## RbLiNpSe3 in No. 11
HSE06 results
calculated smallest direct gap: 2.13 eV